Computed values

compound; space group; system; measured; method; remark; result
NaCl-type RbH; -; +1.5% isotropic strain within the (001) plane; -; PET-MAD-S 1.6 (machine-learned potential); without LO-TO splitting; top zone-centre optical mode 456 cm-1
rhombohedral Ni₃ISn₂N; R3m, No. 160; uniaxial strain ε = -1.5% along [11̄00]; -; MACE-MPA-0 (machine-learned potential); -; "energy difference ΔE with respect to the unstrained lattice 0.554 meV/atom; σ_uniaxial (tensile > 0) -0.707 GPa"
monoclinic NiAl₇; C2/m, No. 12; -; -; EAM (force field); without LO-TO splitting; top zone-centre optical mode 390 cm-1
CrPtSe4; P2/m; -; -; LDA; -; magnetic moment 0.42 μB/atom
cubic ordered Ga₀.₂₅Al₀.₇₅N; P4̄3m, No. 215; -1% isotropic strain within the (001) plane; -; PBEsol; -; "lowest zone-centre optic mode frequency (negative when imaginary) 243.2 cm-1; one-third of the trace of the high-frequency dielectric tensor 4.883"
In5ScN6; R3; -; -; GFN1-xTB (tight binding); -; average volume per atom 14.5 Å3/atom
tetragonal Sr₂HfMnO₆; P4/mmm, No. 123; under biaxial strain of +2.4% in the (001) plane, other dimensions fixed; -; PBEsol; not the ground state; "maximum local spin moment 2.767 μB; energy difference ΔE with respect to the unstrained lattice 17.02 meV/atom; average in-plane stress (tensile positive) 8.774 GPa"
trigonal ordered AlAs₀.₅Sb₀.₅; P3m1, No. 156; -; -; PBEsol; -; "elastic tensor component C13 31.08 GPa; elastic tensor component C33 127.4 GPa; elastic tensor component C44 25.60 GPa; Poisson's ratio (Hill) 0.277; Vickers hardness (empirical model) 4.820 GPa; aggregate compressional wave velocity V_P 5.087 km s⁻¹"
rock-salt MgSe; Fm3̄m, No. 225; -; MgSe (zinc blende, F-43m): band gap = 4.05 eV (300 K); LDA; -; calculated energy gap 1.65 eV
hexagonal MoCo₉; P6̄m2, No. 187; under biaxial strain of +1.6% in the (0001) plane, other dimensions fixed; -; EAM (force field); -; "energy difference ΔE with respect to the unstrained lattice 6.974 meV/atom; average in-plane stress (tensile positive) 5.704 GPa"
trigonal ordered Hf₀.₅Zr₀.₅Br₁.₅Cl₁.₅; P31m, No. 157; P = 0.5 GPa; -; LDA; doubtful: the average over energy may be far from the value at the Fermi level itself, and can even change the other way; density of electronic states g(E) within roughly 0.2 eV on either side of the Fermi level 0.348 states/eV per atom
SiC; P3m1; -; SiC (α, wurtzite, P63mc): electron mass = 0.6 m_e; PBEsol; -; average electron effective mass 0.34 mₑ